Computed values

At the hybrid DFT (HSE06) level, Ga₃HfNb₂Ni₆ in Immm shows a density of electronic states g(E) within roughly 0.4 eV on either side of the Fermi level of 0.443 states/eV per atom.
At the BLYP level, LaScGa2 in Cmmm shows a density of electronic states g(E) within roughly 0.4 eV on either side of the Fermi level of 0.684 states/eV per atom.
At the DFT (LDA) level, VCu4 in C2/m (remark: not the ground state) shows a density of electronic states g(E) within roughly 0.4 eV on either side of the Fermi level of 0.843 states/eV per atom and a largest on-site spin moment of 1.003 μB.
At the hybrid DFT (HSE06) level, SSe₃W₂ in P3̄m1 shows a density of electronic states g(E) within roughly 0.4 eV on either side of the Fermi level of 0.353 states/eV per atom.
According to DFT (r2SCAN), CSc₂ZnZr in P4/mmm has a density of electronic states g(E) within roughly 0.4 eV on either side of the Fermi level of 0.687 states/eV per atom and a largest normal-mode wavenumber at the simulation cell's Brillouin-zone center of 570.7 1/cm.
According to DFT (PBEsol), Ag₃Bi₆NiPt₂ in R3̄ has a density of electronic states g(E) within roughly 0.4 eV on either side of the Fermi level of 0.390 states/eV per atom, a Voigt–Reuss–Hill shear modulus of 24.39 GPa, a VRH-averaged elastic modulus E of 66.87 GPa, a largest normal-mode wavenumber at the simulation cell's Brillouin-zone center of 168.2 1/cm, a mixing enthalpy with respect to P3̄m1 PtAgBi₂ and P3̄m1 NiAgBi₂ of 1.645 meV per atom and a Poisson's ratio (Hill) of 0.371.
At the DFT (r2SCAN) level, Ge₂Ni₄PdPt₃Si₂ in I4mm shows a density of electronic states g(E) within roughly 0.4 eV on either side of the Fermi level of 0.185 states/eV per atom, a largest normal-mode wavenumber at the simulation cell's Brillouin-zone center of 431.5 1/cm and a mixing enthalpy with respect to P4mm Pt₂Ni₂GeSi and P4mm Pd₂Ni₂GeSi of -1.478 meV per atom.
According to HSE06+D3(BJ), Nb2S in P4/nmm has a density of electronic states g(E) within roughly 0.4 eV on either side of the Fermi level of 0.411 states/eV per atom.